DFT results

At the r²SCAN+rVV10 level, wurtzite AlN with 25% Y on the cation sublattice (zero external stress, random alloy modelled by one Al<sub>36</sub>Y<sub>12</sub>N<sub>48</sub> SQS) shows an average Bader charge of Al of 2.49 e, an average Bader charge of Y of 1.97 e and an average Bader charge of N of -2.36 e.
At the r²SCAN+rVV10 level, (Zn, Ti)-codoped w-Al<sub>0.67</sub>Sc<sub>0.33</sub>N with Zn on 4.17% and Ti on 4.17% of cation sites (zero external stress, random alloy modelled by one Al<sub>28</sub>Sc<sub>16</sub>Ti<sub>2</sub>Zn<sub>2</sub>N<sub>48</sub> SQS) shows an average Bader charge of Al of 2.49 e, an average Bader charge of Sc of 1.88 e, an average Bader charge of Ti of 2.03 e, an average Bader charge of Zn of 1.08 e and an average Bader charge of N of -2.21 e.
At the r²SCAN+rVV10 level, (Be, Hf)-codoped w-AlN with Be on 25% and Hf on 25% of cation sites (zero external stress, random alloy modelled by one Al<sub>24</sub>Be<sub>12</sub>Hf<sub>12</sub>N<sub>48</sub> SQS) shows an average Bader charge of Al of 2.50 e, an average Bader charge of Be of 1.73 e, an average Bader charge of Hf of 2.34 e and an average Bader charge of N of -2.27 e.
According to r²SCAN+rVV10, rock-salt AlN co-doped with 12.5 at.% Mg and 12.5 at.% Ti (cation basis) (zero external stress, random alloy modelled by one Al<sub>36</sub>Mg<sub>6</sub>Ti<sub>6</sub>N<sub>48</sub> SQS) has an average Bader charge of Al of 2.54 e, an average Bader charge of Ti of 2.10 e, an average Bader charge of Mg of 1.71 e and an average Bader charge of N of -2.38 e.